compound; symmetry; theory; density of electronic states g(E) within roughly 0.4 eV on either side of the Fermi level [states/eV per atom]
trigonal Ni₉Cd₃CN₂; P3̄m1; r²SCAN; 0.701